- W substituting for Cu at the Σ5 (310)[001] symmetric tilt grain boundary in fcc Cu, one W atom per 0.20 nm² of boundary, pulled along its normal at 0 K with the lateral lattice held, 40-site bicrystal 3.6 Å across at its narrowest with boundaries 12 Å apart, strain counted from the clean bicrystal's length, tension positive: RPBE normal stress at 0% strain 0.5 GPa, normal stress at 3% strain 4.8 GPa, normal stress at 6% strain 8.4 GPa, normal stress at 9% strain 11.3 GPa, normal stress at 12% strain 13.6 GPa, normal stress at 15% strain 15.2 GPa
- substitutional thallium at the Σ7 (321)[1̄11] symmetric tilt grain boundary of fcc Au, 44-site bicrystal, 5.1 Å wide at its narrowest, GBs every 12 Å, one Tl atom per 0.32 nm² of GB, strained along the GB normal at 0 K with lateral lattice constants fixed, ε = 0 at the pristine bicrystal length, positive = tensile: PBEsol (remark: not fully relaxed; a rearranged structure's, as it has already given way in part) normal stress at 21% strain 5.3 GPa
- perfect CsCl-structured NiAl, minimal cell that admits no slip, under tension along the (112) plane normal at 0 K, no transverse strain or shear, positive stress means tension: RPBE normal stress at 30% strain 23.3 GPa, normal stress at 33% strain 23.0 GPa
- Σ3 [11̄0] symmetric tilt boundary on (111) planes in RuAl with the CsCl structure, tension ⊥ GB, T = 0 K, fixed lateral cell, 28-site bicrystal, min. width 4.2 Å, GB–GB distance 12 Å, E_cut 450 eV, ε vs. clean bicrystal length, tension > 0: PBEsol normal stress at 0% strain 0.7 GPa, normal stress at 3% strain 9.9 GPa, normal stress at 6% strain 16.9 GPa, normal stress at 9% strain 22.2 GPa, normal stress at 12% strain 26.1 GPa, normal stress at 15% strain 28.7 GPa
- Σ7 (321)[-111] symmetric tilt grain boundary in bcc W, tension ⊥ GB, T = 0 K, fixed lateral cell, 60-site bicrystal, min. width 5.5 Å, GB–GB distance 13 Å, E_cut 520 eV, ε vs. clean bicrystal length, tension > 0: RPBE (remark: not fully relaxed) normal stress at 15% strain 16.7 GPa, normal stress at 18% strain 17.4 GPa
- interstitial N at the Σ5 (310)[001] symmetric tilt grain boundary in bcc Mo, 52-site bicrystal, 5.2 Å wide at its narrowest, GBs every 13 Å, one N atom per 0.31 nm² of GB, strained along the GB normal at 0 K with lateral lattice constants fixed, ε = 0 at the pristine bicrystal length, positive = tensile: PBEsol normal stress at 0% strain -3.0 GPa, normal stress at 3% strain 9.5 GPa, normal stress at 6% strain 19.2 GPa